Relaxed structures from a DFT study of Ru on Si's site at the 90° Shockley partial in Si (Fd-3m)

They can include metastable forms and reference structures, such as a clean host or a free molecule. Learned potentials proposed many of the starting structures, and made any amorphous part.

The defect in the dipole's cell (RuSi575), relaxed in r2SCAN:
576
Lattice="18.8602 -18.9094 0.0129 21.0645 18.9094 -0.0214 0 0 15.3992" pbc="T T T"
Si 19.629 -16.151 0.015
Si 21.818 -15.348 0.018
Si 15.048 -13.019 0.011
Si 21.733 -12.989 0.013
Si 17.273 -12.215 0.014
Si 23.918 -12.158 0.012
Si 10.543 -9.881 0.015
Si 17.255 -9.848 0.012
Si 23.901 -9.814 0.008
Si 19.483 -9.057 0.011
Si 19.524 -6.695 0.012
Si 26.137 -6.687 0
Si 8.259 -5.886 0.01
Si 15.071 -5.902 0.006
Si 21.754 -5.901 0.008
Si 28.349 -5.922 0.019
Si 28.403 -3.575 0.035
Si 15.174 -3.535 0.006
Si 21.87 -3.543 0.009
Si 3.675 -2.758 0.018
Si 17.451 -2.76 0.007
Si 24.107 -2.748 -0.001
Si 30.574 -2.728 -0.005
Si 17.752 -0.41 0.016
Si 1.067 0.395 0.021
Si 19.994 0.395 0.001
Si 20.262 2.746 0.01
Si 26.99 2.714 0.004
Si 33.956 2.676 -0.008
Si 7.334 2.79 0.002
Si 13.742 2.892 0.017
Si 29.305 3.371 0.023
Si 22.51 3.542 0.013
Si 36.178 3.523 -0.004
Si 15.952 3.601 0.008
Si 29.359 5.79 0.01
Si 16.014 5.936 0.007
Si 22.616 5.901 0.008
Si 31.595 6.62 -0.003
Si 18.224 6.706 0.003
Si 24.86 6.678 0.013
Si 24.891 9.044 0.005
Si 18.247 9.053 0
Si 13.846 9.82 0.019
Si 20.454 9.847 -0.002
Si 27.128 9.822 0.013
Si 13.825 12.153 0.042
Si 20.419 12.202 -0.008
Si 27.103 12.2 0
Si 22.628 12.994 -0.007
Si 22.531 15.353 -0.012
Si 3.336 -0.4 0.078
Si 7.625 0.427 0.072
Si 13.352 0.609 0.266
Si 31.329 -0.533 0.758
Si 11.136 0.614 1.257
Si 11.722 -3.428 1.807
Si 33.47 -0.617 1.752
Si 10.574 2.865 1.76
Si 16.299 -16.152 1.929
Si 18.505 -15.351 1.938
Si 18.411 -12.993 1.935
Si 25.02 -12.956 1.922
Si 13.889 -12.262 1.937
Si 20.621 -12.2 1.935
Si 13.89 -9.868 1.93
Si 20.595 -9.843 1.933
Si 27.188 -9.812 1.904
Si 16.131 -9.066 1.939
Si 29.407 -9.089 1.921
Si 9.43 -9.049 1.942
Si 22.804 -9.041 1.934
Si 29.405 -6.766 1.926
Si 16.171 -6.689 1.942
Si 22.839 -6.689 1.934
Si 9.435 -6.642 1.93
Si 18.42 -5.909 1.939
Si 25.055 -5.904 1.926
Si 11.688 -5.829 1.87
Si 25.152 -3.551 1.931
Si 4.832 -3.536 1.946
Si 18.53 -3.545 1.943
Si 33.778 -2.918 1.924
Si 20.784 -2.752 1.934
Si 14.063 -2.704 1.911
Si 21.05 -0.4 1.931
Si 27.621 -0.417 1.92
Si 23.316 0.397 1.898
Si 37.657 0.393 1.873
Si 23.609 2.746 1.936
Si 4.067 2.762 1.932
Si 16.968 2.75 1.937
Si 32.717 3.375 1.928
Si 19.194 3.542 1.938
Si 25.892 3.504 1.945
Si 6.219 3.61 1.904
Si 12.709 3.727 1.921
Si 32.713 5.791 1.922
Si 19.297 5.897 1.929
Si 25.98 5.875 1.935
Si 12.731 6.035 1.928
Si 14.947 6.734 1.932
Si 21.52 6.695 1.931
Si 8.339 6.773 1.86
Si 28.267 9.016 1.933
Si 14.952 9.061 1.935
Si 21.555 9.055 1.926
Si 17.151 9.845 1.923
Si 23.779 9.845 1.927
Si 17.116 12.188 1.914
Si 23.754 12.21 1.921
Si 19.306 12.989 1.915
Si 25.978 13.007 1.924
Si 19.204 15.341 1.901
Si 21.388 16.144 1.907
Si 21.045 18.5 1.903
Si 31.576 -5.942 1.966
Si 31.56 -3.584 1.989
Si 27.368 -2.775 1.958
Si 7.056 -2.707 1.956
Si 14.535 -0.375 2.013
Si 4.468 0.414 1.998
Si 16.757 0.396 1.966
Si 30.365 2.661 2.027
Si 28.249 6.609 1.952
Si 6.783 -0.34 2.107
Si 29.818 0.359 2.324
Si 11.235 -0.343 3.467
Si 34.33 0.362 3.728
Si 9.462 3.684 3.694
Si 26.088 -9.067 3.837
Si 12.777 -9.034 3.848
Si 26.096 -6.739 3.849
Si 12.796 -6.633 3.826
Si 28.31 -6.034 3.849
Si 10.661 -2.651 3.756
Si 24.313 -0.402 3.847
Si 36.607 -0.414 3.798
Si 1.075 0.401 3.832
Si 26.535 0.372 3.821
Si 33.986 2.717 3.829
Si 13.683 2.781 3.829
Si 36.208 3.537 3.833
Si 9.445 6.009 3.762
Si 11.639 6.773 3.848
Si 18.238 9.034 3.843
Si 13.847 9.838 3.849
Si 20.445 9.836 3.849
Si 20.413 12.193 3.84
Si 27.145 12.25 3.844
Si 22.618 12.986 3.842
Si 22.515 15.343 3.833
Si 18.115 16.143 3.832
Si 19.632 -16.147 3.864
Si 21.82 -15.344 3.868
Si 15.063 -13.008 3.858
Si 21.726 -12.993 3.861
Si 17.286 -12.213 3.861
Si 23.92 -12.194 3.857
Si 10.547 -9.873 3.864
Si 23.888 -9.85 3.855
Si 17.263 -9.848 3.86
Si 19.489 -9.06 3.859
Si 19.527 -6.7 3.859
Si 15.059 -5.872 3.866
Si 21.751 -5.903 3.858
Si 8.322 -5.806 3.864
Si 28.339 -3.727 3.86
Si 34.831 -3.63 3.877
Si 15.136 -3.495 3.873
Si 21.86 -3.548 3.858
Si 8.309 -3.389 3.855
Si 3.651 -2.766 3.859
Si 24.087 -2.755 3.854
Si 17.433 -2.745 3.871
Si 3.315 -0.406 3.862
Si 17.732 -0.396 3.931
Si 13.435 0.422 3.906
Si 20.004 0.395 3.891
Si 20.269 2.748 3.864
Si 26.982 2.705 3.893
Si 7.287 2.893 3.857
Si 15.902 3.546 3.857
Si 22.516 3.542 3.861
Si 29.352 5.823 3.916
Si 15.993 5.897 3.853
Si 22.625 5.906 3.855
Si 31.605 6.632 3.855
Si 18.207 6.683 3.852
Si 24.87 6.689 3.856
Si 11.636 9.094 3.851
Si 24.907 9.064 3.85
Si 27.15 9.855 3.851
Si 13.829 12.172 3.859
Si 16.025 12.943 3.854
Si 30.473 -2.856 3.973
Si 29.317 3.426 3.982
Si 7.692 0.602 4.125
Si 29.914 -0.621 4.525
Si 9.899 0.605 5.124
Si 27.72 -0.607 5.57
Si 10.438 2.85 5.627
Si 11.714 -3.435 5.741
Si 33.447 -0.431 5.716
Si 37.717 0.403 5.719
Si 8.35 6.747 5.713
Si 21.109 18.51 5.75
Si 16.295 -16.151 5.787
Si 18.502 -15.355 5.792
Si 18.409 -12.997 5.791
Si 25.015 -12.946 5.796
Si 13.94 -12.206 5.785
Si 20.618 -12.207 5.79
Si 20.588 -9.851 5.788
Si 13.916 -9.83 5.772
Si 27.191 -9.829 5.758
Si 22.796 -9.058 5.781
Si 29.397 -9.066 5.788
Si 9.43 -9.047 5.79
Si 16.153 -9.048 5.784
Si 16.187 -6.68 5.781
Si 22.823 -6.711 5.784
Si 29.399 -6.743 5.793
Si 9.435 -6.646 5.787
Si 31.606 -6.007 5.811
Si 18.433 -5.905 5.785
Si 25.034 -5.939 5.777
Si 11.684 -5.833 5.765
Si 31.59 -3.686 5.836
Si 4.812 -3.551 5.779
Si 25.102 -3.603 5.782
Si 18.545 -3.546 5.786
Si 27.313 -2.892 5.77
Si 33.715 -2.798 5.768
Si 7.022 -2.709 5.771
Si 14.026 -2.697 5.822
Si 20.798 -2.749 5.788
Si 21.086 -0.401 5.807
Si 4.292 0.404 5.824
Si 23.329 0.404 5.8
Si 16.954 2.746 5.788
Si 4.065 2.771 5.783
Si 23.602 2.755 5.793
Si 19.188 3.536 5.786
Si 25.874 3.529 5.797
Si 32.859 3.514 5.788
Si 6.224 3.628 5.8
Si 12.653 3.582 5.754
Si 12.698 5.929 5.759
Si 19.294 5.896 5.779
Si 25.971 5.896 5.788
Si 32.783 5.886 5.776
Si 14.911 6.693 5.769
Si 21.521 6.688 5.78
Si 28.224 6.672 5.807
Si 14.934 9.034 5.767
Si 21.553 9.049 5.774
Si 28.256 9.054 5.786
Si 17.146 9.806 5.77
Si 23.777 9.837 5.776
Si 17.127 12.145 5.763
Si 23.746 12.202 5.768
Si 19.308 12.983 5.764
Si 25.969 12.992 5.769
Si 19.225 15.34 5.756
Si 21.408 16.146 5.763
Si 6.51 -0.375 5.884
Si 16.604 0.403 5.858
Si 30.637 2.688 5.883
Si 14.276 -0.336 5.952
Si 31.268 0.383 6.113
Si 9.807 -0.375 7.311
Si 10.408 -2.683 7.597
Si 26.817 0.34 7.601
Si 34.521 0.373 7.618
Si 9.457 3.674 7.587
Si 9.435 5.998 7.64
Si 19.626 -16.152 7.724
Si 21.816 -15.35 7.722
Si 15.068 -12.997 7.717
Si 21.73 -12.992 7.716
Si 17.289 -12.203 7.719
Si 23.916 -12.162 7.714
Si 10.55 -9.862 7.718
Si 17.263 -9.837 7.715
Si 23.896 -9.82 7.71
Si 12.787 -9.052 7.7
Si 19.49 -9.051 7.714
Si 26.104 -9.039 7.685
Si 12.819 -6.666 7.677
Si 19.528 -6.689 7.716
Si 26.131 -6.699 7.7
Si 8.259 -5.885 7.711
Si 15.077 -5.896 7.709
Si 21.758 -5.898 7.713
Si 28.344 -5.937 7.717
Si 28.395 -3.594 7.724
Si 34.83 -3.643 7.659
Si 8.183 -3.511 7.699
Si 15.179 -3.53 7.709
Si 21.873 -3.538 7.718
Si 3.674 -2.758 7.723
Si 17.457 -2.756 7.713
Si 24.112 -2.747 7.711
Si 17.764 -0.407 7.727
Si 24.49 -0.406 7.673
Si 36.724 -0.413 7.664
Si 20.014 0.394 7.722
Si 20.264 2.746 7.714
Si 27.031 2.704 7.684
Si 34.012 2.708 7.717
Si 7.331 2.79 7.701
Si 13.74 2.892 7.716
Si 29.335 3.449 7.738
Si 22.512 3.541 7.718
Si 36.22 3.547 7.707
Si 15.949 3.605 7.705
Si 29.36 5.841 7.715
Si 16.011 5.941 7.7
Si 22.617 5.9 7.71
Si 31.609 6.647 7.7
Si 11.639 6.741 7.681
Si 18.223 6.707 7.704
Si 24.86 6.678 7.715
Si 24.891 9.046 7.706
Si 11.639 9.064 7.686
Si 18.246 9.053 7.703
Si 13.855 9.799 7.699
Si 20.453 9.848 7.699
Si 27.126 9.829 7.715
Si 13.845 12.123 7.707
Si 20.418 12.204 7.695
Si 27.101 12.205 7.701
Si 16.029 12.931 7.675
Si 22.626 12.996 7.696
Si 22.529 15.355 7.695
Si 18.117 16.133 7.675
Si 30.61 -2.878 7.794
Si 3.329 -0.4 7.793
Si 1.056 0.393 7.751
Si 7.62 0.427 7.771
Si 13.35 0.609 7.965
Si 31.184 -0.639 8.247
Si 11.133 0.613 8.955
Si 33.331 -0.623 9.36
Si 11.722 -3.426 9.508
Si 10.573 2.865 9.459
Si 18.504 -15.353 9.65
Si 18.41 -12.995 9.643
Si 25.018 -12.959 9.624
Si 13.892 -12.256 9.64
Si 20.62 -12.2 9.64
Si 13.894 -9.864 9.633
Si 20.597 -9.843 9.637
Si 27.184 -9.818 9.606
Si 16.134 -9.063 9.642
Si 29.399 -9.092 9.626
Si 9.43 -9.045 9.646
Si 22.807 -9.039 9.637
Si 29.401 -6.77 9.632
Si 16.174 -6.686 9.645
Si 22.846 -6.687 9.637
Si 9.436 -6.639 9.632
Si 18.424 -5.905 9.643
Si 25.064 -5.9 9.628
Si 11.688 -5.827 9.572
Si 4.831 -3.536 9.65
Si 18.537 -3.541 9.648
Si 25.169 -3.547 9.638
Si 33.776 -2.91 9.597
Si 14.062 -2.703 9.611
Si 20.795 -2.747 9.643
Si 21.101 -0.399 9.644
Si 23.397 0.387 9.622
Si 23.63 2.742 9.631
Si 4.067 2.76 9.636
Si 16.965 2.756 9.637
Si 32.73 3.39 9.633
Si 19.193 3.544 9.638
Si 25.915 3.491 9.631
Si 6.219 3.608 9.607
Si 12.707 3.727 9.621
Si 32.718 5.803 9.623
Si 19.295 5.898 9.63
Si 25.988 5.868 9.628
Si 12.73 6.035 9.627
Si 14.948 6.731 9.628
Si 21.519 6.696 9.632
Si 8.336 6.768 9.562
Si 28.265 9.027 9.637
Si 14.954 9.056 9.631
Si 21.553 9.056 9.626
Si 17.15 9.845 9.626
Si 23.778 9.846 9.627
Si 17.113 12.19 9.624
Si 23.753 12.21 9.623
Si 19.303 12.989 9.62
Si 25.977 13.007 9.627
Si 19.199 15.34 9.615
Si 21.385 16.144 9.62
Si 21.032 18.498 9.649
Si 16.298 -16.157 9.654
Si 31.616 -6.078 9.666
Si 31.636 -3.775 9.667
Si 27.392 -2.774 9.658
Si 7.055 -2.707 9.657
Si 14.534 -0.374 9.712
Si 27.681 -0.425 9.659
Si 4.471 0.413 9.705
Si 16.754 0.401 9.665
Si 37.634 0.387 9.655
Si 30.385 2.688 9.723
Si 28.248 6.627 9.66
Si 6.785 -0.341 9.808
Si 29.915 0.365 9.878
Si 11.234 -0.343 11.165
Si 9.463 3.681 11.394
Si 12.772 -9.04 11.55
Si 26.101 -9.048 11.539
Si 12.794 -6.637 11.527
Si 10.66 -2.651 11.456
Si 36.447 -0.436 11.531
Si 34.051 0.279 11.488
Si 1.086 0.402 11.549
Si 13.683 2.781 11.527
Si 36.163 3.502 11.543
Si 9.445 6.005 11.463
Si 24.874 6.684 11.549
Si 11.638 6.769 11.549
Si 18.235 9.035 11.546
Si 24.909 9.059 11.547
Si 20.41 12.192 11.544
Si 27.146 12.249 11.547
Si 22.617 12.983 11.545
Si 22.513 15.34 11.54
Si 18.087 16.144 11.54
Si 19.636 -16.147 11.571
Si 21.823 -15.34 11.572
Si 15.039 -13.036 11.563
Si 21.731 -12.988 11.564
Si 17.268 -12.228 11.565
Si 23.925 -12.185 11.559
Si 10.546 -9.88 11.566
Si 17.256 -9.859 11.562
Si 23.899 -9.837 11.557
Si 19.485 -9.063 11.561
Si 19.531 -6.701 11.561
Si 26.121 -6.712 11.552
Si 28.336 -5.982 11.558
Si 15.057 -5.874 11.566
Si 21.76 -5.898 11.561
Si 8.322 -5.806 11.565
Si 28.387 -3.653 11.578
Si 34.796 -3.607 11.581
Si 15.134 -3.496 11.572
Si 21.88 -3.542 11.562
Si 8.31 -3.39 11.555
Si 30.605 -2.952 11.594
Si 3.65 -2.768 11.564
Si 17.43 -2.744 11.57
Si 24.115 -2.743 11.563
Si 3.322 -0.408 11.571
Si 17.734 -0.394 11.625
Si 24.43 -0.4 11.582
Si 13.433 0.423 11.603
Si 20.01 0.395 11.581
Si 26.702 0.361 11.63
Si 20.275 2.747 11.559
Si 27.003 2.712 11.585
Si 33.926 2.664 11.552
Si 7.289 2.891 11.557
Si 22.525 3.54 11.553
Si 15.9 3.551 11.558
Si 29.354 5.807 11.607
Si 15.99 5.902 11.556
Si 22.628 5.904 11.551
Si 31.597 6.623 11.557
Si 18.206 6.685 11.552
Si 11.635 9.089 11.553
Si 13.857 9.8 11.564
Si 20.443 9.836 11.55
Si 27.15 9.855 11.556
Si 13.844 12.118 11.585
Si 16.011 12.958 11.558
Si 29.319 3.407 11.707
Si 7.699 0.601 11.824
Si 30.466 -0.643 11.936
Si 9.904 0.605 12.825
Si 10.441 2.85 13.328
Si 11.713 -3.437 13.441
Si 37.662 0.386 13.395
Si 8.35 6.745 13.412
Si 21.077 18.505 13.439
Si 16.276 -16.164 13.485
Si 18.488 -15.361 13.492
Si 18.405 -13.001 13.49
Si 25.017 -12.945 13.496
Si 13.889 -12.26 13.484
Si 20.617 -12.204 13.489
Si 13.893 -9.869 13.471
Si 20.595 -9.845 13.487
Si 27.189 -9.831 13.458
Si 9.428 -9.054 13.49
Si 16.133 -9.07 13.483
Si 29.392 -9.071 13.487
Si 22.806 -9.041 13.48
Si 29.39 -6.751 13.497
Si 9.434 -6.651 13.486
Si 16.177 -6.697 13.479
Si 22.848 -6.688 13.484
Si 31.597 -6.045 13.521
Si 18.425 -5.914 13.482
Si 25.065 -5.895 13.477
Si 11.682 -5.836 13.465
Si 31.594 -3.736 13.546
Si 4.816 -3.553 13.479
Si 18.541 -3.552 13.482
Si 25.178 -3.546 13.48
Si 20.795 -2.752 13.483
Si 27.398 -2.761 13.494
Si 33.669 -2.765 13.479
Si 7.025 -2.71 13.471
Si 14.023 -2.698 13.52
Si 28.007 -0.46 13.451
Si 32.928 -0.472 13.5
Si 21.086 -0.403 13.494
Si 4.31 0.406 13.521
Si 16.598 0.404 13.549
Si 23.33 0.402 13.481
Si 16.955 2.747 13.485
Si 4.071 2.771 13.483
Si 23.604 2.754 13.488
Si 32.709 3.384 13.487
Si 19.19 3.536 13.48
Si 25.874 3.529 13.488
Si 6.228 3.628 13.5
Si 12.655 3.581 13.454
Si 32.723 5.793 13.474
Si 12.699 5.927 13.46
Si 19.294 5.895 13.477
Si 25.97 5.893 13.485
Si 14.912 6.691 13.482
Si 21.522 6.687 13.476
Si 28.23 6.651 13.505
Si 14.935 9.03 13.492
Si 21.553 9.047 13.473
Si 28.258 9.04 13.487
Si 17.142 9.812 13.471
Si 23.779 9.833 13.473
Si 17.117 12.153 13.464
Si 23.748 12.197 13.467
Si 19.301 12.984 13.466
Si 25.97 12.991 13.47
Si 19.207 15.34 13.458
Si 21.394 16.144 13.462
Si 6.521 -0.375 13.583
Si 14.272 -0.337 13.649
Si 30.491 2.358 13.565
Ru 30.406 0.028 14.076
Si 9.811 -0.375 15.012
Si 34.376 0.335 15.231
Si 10.409 -2.684 15.297
Si 36.631 -0.421 15.314
Si 26.735 0.366 15.321
Si 9.459 3.675 15.287
Si 9.437 5.998 15.34
Si 12.778 -9.065 15.397
Si 26.108 -9.029 15.382
Si 12.814 -6.676 15.375
Si 34.798 -3.635 15.358
Si 8.185 -3.512 15.398
Si 24.435 -0.406 15.374
Si 11.642 6.739 15.38
Si 11.64 9.062 15.385
Si 16.015 12.94 15.375
Si 18.091 16.134 15.373
